tetragonal Al2NiAg2Ru3 (P4/mmm) | DFT-PBEsol | volume: 13.8 Å³ per atom